Calculated properties

## the transition state of the gas-phase ligand exchange PtH(CH3)2Cp + SiH4 → PtH2(CH3)Cp + SiH3CH3, singlet path
ωB97X-D3(BJ) results
imaginary frequency magnitude: 392 cm^-1
Pt–Si bond length (additional bond between the reactants): 2.28 Å
Mayer bond order (MBO) of the additional Pt–Si bond linking the reactants: 0.63
Pt–H bond length (additional bond between the reactants): 1.89 Å
Mayer bond order (MBO) of the additional Pt–H bond linking the reactants: 0.26
Hirshfeld group charge Q of the atoms originating from the first reactant: -0.04 e

## amorphous oxide of Ga and Zn in the atomic ratio 5:1, O atom (bonded to 3 Ga at 1.81 to 1.88 Å) (the higher in coupling of 2 such), quenched structure 5, no defects
LAK on r2SCAN geometries results
remark: such values missed their lab check; a learned potential made the glass
¹⁷O quadrupolar coupling constant C_Q: 4.65 MHz

## thermal ALD of ZrSi2 on Si-terminated ZrSi2(021) (axes c < a < b) from ZrCp2Cl2, then SiH2Cl2, doses: 10 Pa for 2 s then 100 Pa for 10 s, with 5 s purges
a mean-field microkinetic model on optB88-vdW//rev-vdW-DF2 (worse than guessing on published processes) results
remark: this model missed its lab check; the model has no sink for the precursor's carbon, so any that stays limits growth; some by-products' volatility is assumed; no growth of ZrSi2, with solid C favoured; that may be false, as this functional puts deposition too far uphill
net Si growth per cycle at 200 °C: 0.00 atoms/nm²
net Zr growth per cycle at 200 °C: 0.00 atoms/nm²

## fluorinated α-phase Al2O3(0001), 15.3 bridging fluorine atoms per square nanometre, recoil ejection of Al from the surface, kick along the outward normal to the Al atom, which has 6 Al-O bonds to the surface and lies 2.89 Å below the highest atom, 1.37 nm² cell at 0 K, one trajectory after a recoil of 16.96 eV, the departing fragment being the kicked atoms with any ligands that hung on them, less any that have broken away
r2SCAN molecular dynamics results
inward force on the departing fragment at 50.58 fs: 3.24 eV/Å
inward force on the departing fragment at 80.56 fs: -0.54 eV/Å
inward force on the departing fragment at 107.56 fs: -1.46 eV/Å
inward force on the departing fragment at 128.56 fs: -0.05 eV/Å
inward force on the departing fragment at 143.55 fs: 1.61 eV/Å

## cleavage of the Si–N bond by aqueous F⁻ in the SiF3-N(CH3)SiH3 cluster model of SiCN, with 3 extra explicit water molecules and 1 M etchant, via an associative route
B3LYP-D4/C-PCM results
remark: this method missed its lab check; ωB97M-V's Si-N barriers are far below those from measured etch rates
free energy rise between the two structures that determine the ωB97M-V barrier (25 °C): 39.4 kJ mol⁻¹

## Si dangling bond back-bonded to three Si atoms near the HfSiO4/Si(001) interface, 0.6 Å into the Si from interface 1, the upper (001) face of Si against HfSiO4, total charge 0, reaction: Si-H → bare Si + H on a nearby anion
RPBE results
remark: one path at one site in one model; the end is hardly a minimum; the same calculation in HSE06 missed its lab check
back-reaction barrier, E_b,rev: 0.03 eV
reaction energy (negative = exothermic): 1.71 eV

## cubic CaF2 (Fm-3m, No. 225), Si at an interstitial site, at the energy minimum of the migration path
DFT (PBEsol) results
remark: a rival form or path lies close; not checked against measurements
V_rel (q = 0): 31.2 Å³

## pristine AlN(10-10), ordered monolayer of the thiol C11H22S (R-SH → RS* + H*, R = undec-10-enyl, H* on a surface anion), 2.59 molecules/nm², 2 per cell
rev-vdW-DF2 results
remark: not checked against measurements
grafting energy per molecule from the vapour onto the ungrafted surface (favourable when negative): -3.81 eV
reaction energy per unit area relative to the uncoated surface and gas-phase molecules (negative = favorable): -9.9 eV/nm²

## near-interface C vacancy, SiO2 on the polar faces of 4H SiC, model no. 3, 1.2 Å into the 4H-SiC from interface 1, the Si face, (0001), of 4H-SiC against SiO2, at a site bonded to 4 Si, Fermi level at the VBM of 4H-SiC, against graphite
r2SCAN meta-GGA results
remark: one site in one model; the defect moves or rebonds away from this site; not checked against measurements
ΔE_f, charge state +2: 2.31 eV
ΔE_f, charge state +1: 3.37 eV

## 4H-CSi, B atom occupying a Si lattice site next to a Cl atom occupying a C lattice site, 4H polytype, charge -1, spin 1/2, on the hexagonal site of C and the quasi-cubic site of Si, about C1 symmetry, nucleus: Si with 4 C at 1.88 to 1.89 Å, 2.68 Å from the atom with the most spin
HSE06 hybrid DFT results
atomic spin population (Voronoi partitioning): 0.060 electrons
site-projected net spin of s character (PAW sphere): 0.003 electrons
spin-up minus spin-down p occupation in the atom's PAW sphere: 0.002 electrons
d-orbital spin population in the atom's PAW sphere: 0.014 electrons

## tetragonal O4SiZr (I41/amd, No. 141), F atom occupying an O lattice site, spin magnetic moments of 1 and 0 μB in charge states 0 and -1, respectively, metastable in charge state 0
r2SCAN meta-GGA results
remark: one charge is never the lowest (negative U); such energies were too low in their lab check
vertical defect-to-conduction-band transition energy, initial charge -1: 3.05 eV
photon energy of vertical emission on hole capture at charge -1, if radiative: 2.19 eV

## SiH3(NMe2) adsorbed on GaAs(100)-(2×2), ending in As dimers with one H each, intact molecule, surface coverage 0.78 nm^-2
rev-vdW-DF2//r2SCAN+rVV10 results
remark: not checked against measurements
energy of adsorption, negative when adsorption is favorable: -0.41 eV

## amorphous oxide of In and Zn in the atomic ratio 2:1, In atom (bonded to 5 O; 2.84 Å from the defect) at an O vacancy (charge +2; the missing O was bonded to 3 In; nearest metals In at 2.1 Å, In at 2.5 Å, In at 2.8 Å, Zn at 3.0 Å and Zn at 3.3 Å)
r2SCAN meta-GGA results
remark: such values missed their lab check, which had only other elements; a learned potential made the glass; includes a lasting rearrangement of the glass
¹¹⁵In C_Q: 213 MHz
quadrupolar asymmetry: 0.24

## individual O atom on an uncovered NiAl(110) substrate
transition-state theory on rev-vdW-DF2 with r2SCAN+rVV10's prefactor results
remark: the same calculation in r2SCAN+rVV10 missed its lab check on barriers
surface-diffusion hop rate per path, lowest-barrier direction, 25 °C: 0.0015 s⁻¹
surface-diffusion hop rate per path, lowest-barrier direction, 100 °C: 2.2 s⁻¹
surface-diffusion hop rate per path, lowest-barrier direction, 250 °C: 8900 s⁻¹
surface-diffusion hop rate per path, lowest-barrier direction, 400 °C: 890000 s⁻¹

## gaseous Ru(CH2CHCH2)(cod)I, cod: 1,5-cyclooctadiene
ωB97X-D3(BJ) results
permanent dipole moment: 5.24 D

## monoclinic HfO2 (P21/c, No. 14), Nb atom occupying a Hf lattice site next to a Sc atom occupying a Hf lattice site, charge +1, spin 1/2, about C1 symmetry, nucleus: Nb with 7 O at 1.88 to 2.28 Å, part of the defect, 4.27 Å from the atom with the most spin
PBEsol on HSE06 geometries results
remark: not checked against measurements
C_Q(⁹³Nb): -53.5 MHz